Calculated properties

Calculations on a defect pair of an O interstitial and an O interstitial (Oᵢ–Oᵢ) in hexagonal La₂O₃ (P-3m1) (charge -2, on the O site with 6 La at 2.73 Å) with r2SCAN meta-GGA (remark: such values missed their lab check, which had only other elements) yield an initial-state La 3d binding-energy shift from the perfect crystal (one atom 4.2 Å from the defect's centre) of -0.41 eV, an initial-state La 3d binding-energy shift from the perfect crystal (one atom 4.3 Å from the defect's centre) of -0.22 eV, an initial-state La 3d binding-energy shift from the perfect crystal (one atom 4.7 Å from the defect's centre) of -0.40 eV, an initial-state La 3d binding-energy shift from the perfect crystal (one atom 4.9 Å from the defect's centre) of -0.13 eV, an initial-state La 3d binding-energy shift from the perfect crystal (one atom 6.1 Å from the defect's centre) of -0.41 eV and an initial-state La 3d binding-energy shift from the perfect crystal (one atom 6.9 Å from the defect's centre) of -0.37 eV.